DFT results

Within r2SCAN (on a learned potential's structures, which DFT didn't relax again where its forces were small, with any size correction from that potential's own relaxations), Al2Nb6O11 in P-3m1 (ion: Cu, by: interstitial, directions: 1) is found to have a diffusion barrier of interstitial copper along the most favourable path of 3.14 eV.
tetragonal Ca5Ni4V6O24 (calcium nickel vanadium oxide) in No. 98 (ion: Cu, by: interstitial, directions: 1) was studied in r2SCAN+U+rVV10 (on a learned potential's structures, which DFT didn't relax again where its forces were small, with any size correction from that potential's own relaxations), where its diffusion barrier of interstitial copper along the most favourable path equals 2.98 eV.
monoclinic HfB2O5 in No. 15 was studied in r2SCAN (on a learned potential's structures, which DFT didn't relax again where its forces were small, with any size correction from that potential's own relaxations), where its diffusion barrier of interstitial copper along the most favourable path equals 0.71 eV.
two-layer pseudowollastonite (CaSiO3) in No. 15 (ion: Cu, by: interstitial, directions: 1) was studied in r2SCAN (on a learned potential's structures, which DFT didn't relax again where its forces were small, with any size correction from that potential's own relaxations), where its diffusion barrier of interstitial copper along the most favourable path equals 0.73 eV.
trigonal Ba8Hf3Ta4O24 (barium hafnium tantalum oxide) in No. 164 was studied in r2SCAN (on a learned potential's structures, which DFT didn't relax again where its forces were small, with any size correction from that potential's own relaxations), where its diffusion barrier of interstitial copper along the most favourable path equals 1.43 eV.
rhombohedral Mg3Mn3V4O16 (magnesium manganese vanadium oxide) in No. 155 (ion: Cu, by: interstitial, directions: 1) was studied in r2SCAN+U (on a learned potential's structures, which DFT didn't relax again where its forces were small, with any size correction from that potential's own relaxations), where its diffusion barrier of interstitial copper along the most favourable path equals 2.20 eV.
Within r2SCAN (on a learned potential's structures, which DFT didn't relax again where its forces were small, with any size correction from that potential's own relaxations), orthorhombic Ca8In2O11 (calcium indium oxide) in No. 63 is found to have a diffusion barrier of interstitial copper along the most favourable path of 1.68 eV.
Within r2SCAN+U (on a learned potential's structures, which DFT didn't relax again where its forces were small, with any size correction from that potential's own relaxations), orthorhombic Ni3Mn3V4O16 (nickel manganese vanadium oxide) in No. 20 is found to have a diffusion barrier of interstitial copper along the most favourable path of 2.28 eV.